Computed values

crystal; space group; method; maximum atomic magnetic moment μ_max [Bohr magnetons]; magnetic polarization J [T]; absolute spin polarisation at the Fermi level [%]; magnetic energy difference ΔE = E_other − E_FM (lowest-energy other order) [meV per magnetic atom]
Ni3MnN; Pm-3m; PBE; 3.96; 1.13; 63; 22